Simulation summary

Cs₅CuSb₂(112̄0) slab (R3̄m, rhombohedral), 6.3-Å-thick slab / HSE03 / computed direct gap E_g,dir: 0.428 eV
B₂₀Na₃ (Cmmm, orthorhombic) / DFT (PBEsol) / electronic density of states near the Fermi level (within about 0.4 eV): 0.094 states/eV per atom
CoPt₃Se₆ (R3̄, rhombohedral) / DFT (PBEsol) / bulk modulus: 62 GPa
O₂PdRb₂(010) slab (Immm, orthorhombic), 9.2-Å-thick slab / r2SCAN+D3(BJ)-ATM / electron affinity (EA): 2.33 eV